{"compound": "ferroelectric Pca2_1 Hf₀.₅Zr₀.₅O₂(001) film sandwiched between Mo(110) electrodes under short-circuit conditions", "system": "8 cation planes thick, ordered alloy, bcc Mo strained to fit the film, abrupt single-domain model, polarization counted from cubic fluorite, with Mg in place of all the outermost cations and 1 O removed for each outermost cation at its top interface, polarized toward the top interface", "method": "LDA on r2SCAN+rVV10 geometries", "remark": "not checked against measurements; the film became distorted at an interface", "n-type Schottky barrier shift at the top interface with respect to the stoichiometric case [eV]": 0.77}
{"compound": "a shorted capacitor of polar (Pca21) ZrO2 (001) between W(110) electrodes", "system": "8 cation planes thick, bcc W strained to fit the film, abrupt single-domain model, polarization counted from cubic fluorite, with 1/2 O added for each outermost cation at its top interface, polarized toward the top interface", "method": "LDA on r2SCAN+rVV10 geometries", "remark": "not checked against measurements", "n-type Schottky barrier shift at the top interface with respect to the stoichiometric case [eV]": -0.59}
{"compound": "short-circuited Rh(111)/Hf₀.₅Zr₀.₅O₂(111)/Rh(111) capacitor with the film in the ferroelectric Pca2_1 phase", "system": "6 cation planes thick, ordered alloy, fcc Rh strained to fit the film, abrupt single-domain model, polarization counted from cubic fluorite, with 1/2 O added and 1/2 H added for each outermost cation at its top interface, polarized toward the top interface", "method": "RPBE on r2SCAN+rVV10 geometries", "remark": "not checked against measurements", "n-type Schottky barrier shift at the top interface with respect to the stoichiometric case [eV]": 0.36}
{"compound": "W(110)/w-Al₀.₆₇Sc₀.₃₃N(0001)/W(110) capacitor in short circuit", "system": "8 cation planes thick, ordered alloy with zigzag chains of the rarer cation, bcc W strained to fit the film, abrupt single-domain model, with 1/3 N removed for each outermost cation at its top interface, polarized toward the top interface", "method": "PBEsol on r2SCAN+rVV10 geometries", "remark": "not checked against measurements", "n-type Schottky barrier shift at the top interface with respect to the stoichiometric case [eV]": -0.34}
{"compound": "Mo(110)/w-Al₀.₆₇Sc₀.₃₃N(0001)/Mo(110) capacitor in short circuit", "system": "8 cation planes thick, ordered alloy with zigzag chains of the rarer cation, bcc Mo strained to fit the film, abrupt single-domain model, with 1/3 N added for each outermost cation at its top interface, polarized away from the top interface", "method": "TASK on r2SCAN+rVV10 geometries", "remark": "not checked against measurements; an electrode reconstructed", "n-type Schottky barrier shift at the top interface with respect to the stoichiometric case [eV]": 0.15}
{"compound": "wurtzite-type Al₀.₆₇Sc₀.₃₃N(0001) capacitor with Ti-terminated TiN(111) electrodes at zero bias", "system": "8 cation planes thick, ordered alloy with zigzag chains of the rarer cation, rock-salt TiN strained to fit the film, single domain, with Mg in place of all the outermost cations at its top interface, polarized toward the top interface", "method": "r2SCAN+rVV10", "remark": "not checked against measurements; the electrode is strained by up to 5.6%; an interface reacted", "n-type Schottky barrier shift at the top interface with respect to the stoichiometric case [eV]": -0.54}
{"compound": "ferroelectric Pca2_1 ZrO₂(111) film sandwiched between Ru(0001) electrodes under short-circuit conditions", "system": "6 cation planes thick, hcp Ru strained to fit the film, abrupt single-domain model, polarization counted from cubic fluorite, with 1/2 H added for each outermost cation at its top interface, polarized toward the top interface", "method": "RPBE on r2SCAN+rVV10 geometries", "remark": "not checked against measurements", "n-type Schottky barrier shift at the top interface with respect to the stoichiometric case [eV]": -0.11}
{"compound": "ferroelectric Pca2_1 HfO₂(001) film sandwiched between Mo(110) electrodes under short-circuit conditions", "system": "8 cation planes thick, bcc Mo strained to fit the film, abrupt single-domain model, polarization counted from cubic fluorite, with 1/2 H added for each outermost cation at its top interface, polarized away from the top interface", "method": "TASK on r2SCAN+rVV10 geometries", "remark": "not checked against measurements", "n-type Schottky barrier shift at the top interface with respect to the stoichiometric case [eV]": -0.13}
{"compound": "short-circuited metal-ferroelectric-metal capacitor with (001)-oriented Pca21 Hf₀.₅Zr₀.₅O₂ and RuAl(110) electrodes", "system": "8 cation planes thick, ordered alloy, CsCl-type RuAl strained to fit the film, abrupt single-domain model, polarization counted from cubic fluorite, with 1/2 O added and 1/2 H added for each outermost cation at its top interface, polarized toward the top interface", "method": "RPBE on r2SCAN+rVV10 geometries", "remark": "not checked against measurements", "n-type Schottky barrier shift at the top interface with respect to the stoichiometric case [eV]": 0.18}
{"compound": "polar Pca2_1 Hf₀.₅Zr₀.₅O₂(001) slab between the Ta faces of two TaN(111) electrodes shorted together", "system": "8 cation planes across the film, ordered alloy, misfit taken up by straining the rock-salt TaN, abrupt single-domain approximation, P measured from cubic fluorite, 1/2 N inserted per terminal cation at the top interface, downward polarization", "method": "TASK on r2SCAN+rVV10 geometries", "remark": "not checked against measurements; an electrode reconstructed; an electrode reconstructed in the reference capacitor", "n-type Schottky barrier shift at the top interface with respect to the stoichiometric case [eV]": 0.07}
{"compound": "ferroelectric Pca2_1 HfO₂(001) film sandwiched between W(110) electrodes under short-circuit conditions", "system": "8 cation planes (abrupt, single domain), bcc tungsten strained to the film, P with respect to cubic fluorite, 1/2 O vacancy and 1/2 N addition per outermost cation at the top interface, P pointing toward the top interface", "method": "TASK on r2SCAN+rVV10 geometries", "remark": "not checked against measurements", "n-type Schottky barrier shift at the top interface with respect to the stoichiometric case [eV]": -1.08}
{"compound": "MFM capacitor at 0 V (ferroelectric: tetragonal P4mm BaTiO₃ (001), both electrodes: Pt (001))", "system": "17 cation planes, terminated by TiO₂, fcc Pt lattice-matched to the film, abrupt interfaces, single-domain polarization, all outermost cations at the top interface substituted by Hf, upward polarization (toward the top)", "method": "TASK on r2SCAN+rVV10 geometries", "remark": "not checked against measurements; carriers spilled into the film in r2SCAN+rVV10, so barriers and fields reflect a pinned band edge, not the interface in the reference capacitor", "n-type Schottky barrier shift at the top interface with respect to the stoichiometric case [eV]": 1.12}
{"compound": "short-circuited Ir(111)/Hf₀.₅Zr₀.₅O₂(111)/Ir(111) capacitor with the film in the ferroelectric Pca2_1 phase", "system": "6 cation planes thick, ordered alloy, fcc Ir strained to fit the film, abrupt single-domain model, polarization counted from cubic fluorite, with 1 O added for each outermost cation at its top interface, polarized away from the top interface", "method": "TASK on r2SCAN+rVV10 geometries", "remark": "not checked against measurements", "n-type Schottky barrier shift at the top interface with respect to the stoichiometric case [eV]": 1.34}
{"compound": "capacitor stack at 0 V (film: wurtzite AlN (0001), both electrodes: Ru (0001))", "system": "8 cation planes thick, hcp Ru strained to fit the film, abrupt single-domain model, with 1/3 N removed for each outermost cation at its top interface, polarized away from the top interface", "method": "TASK on r2SCAN+rVV10 geometries", "remark": "not checked against measurements; sensitive to the k-mesh in the reference capacitor", "n-type Schottky barrier shift at the top interface with respect to the stoichiometric case [eV]": -0.74}
{"compound": "polar Pca2_1 HfO₂(001) slab between the Ti faces of two TiN(111) electrodes shorted together", "system": "8 cation planes thick, rock-salt TiN strained to fit the film, abrupt single-domain model, polarization counted from cubic fluorite, with 1/2 O added for each outermost cation at its top interface, polarized toward the top interface", "method": "LDA on r2SCAN+rVV10 geometries", "remark": "not checked against measurements", "n-type Schottky barrier shift at the top interface with respect to the stoichiometric case [eV]": -0.30}
{"compound": "polar Pca2_1 ZrO₂(001) slab between the Ti faces of two TiN(111) electrodes shorted together", "system": "8 cation planes thick, rock-salt TiN strained to fit the film, abrupt single-domain model, polarization counted from cubic fluorite, with 1/2 O added for each outermost cation at its top interface, polarized toward the top interface", "method": "TASK on r2SCAN+rVV10 geometries", "remark": "not checked against measurements; a band edge is near the Fermi level in r2SCAN+rVV10, so carriers may spill into the film in the reference capacitor; electrons in the film probably pin an interface's barrier in the reference capacitor", "n-type Schottky barrier shift at the top interface with respect to the stoichiometric case [eV]": 0.23}
{"compound": "a shorted capacitor of polar (Pca21) ZrO2 (001) between Mo(110) electrodes", "system": "8 cation planes thick, bcc Mo strained to fit the film, abrupt single-domain model, polarization counted from cubic fluorite, with 1/2 O removed and 1/2 N added for each outermost cation at its top interface, polarized toward the top interface", "method": "r2SCAN+rVV10", "remark": "not checked against measurements", "n-type Schottky barrier shift at the top interface with respect to the stoichiometric case [eV]": -0.78}
{"compound": "polar Pca2_1 Hf₀.₅Zr₀.₅O₂(001) slab between the O faces of two RuO₂(100) electrodes shorted together", "system": "8 cation planes thick, ordered alloy, rutile RuO2 strained to fit the film, abrupt single-domain model, polarization counted from cubic fluorite, with 1/2 N added for each outermost cation at its top interface, polarized toward the top interface", "method": "RPBE on r2SCAN+rVV10 geometries", "remark": "not checked against measurements; sensitive to spin; sensitive to spin in the reference capacitor; the reference film became distorted at an interface", "n-type Schottky barrier shift at the top interface with respect to the stoichiometric case [eV]": 1.14}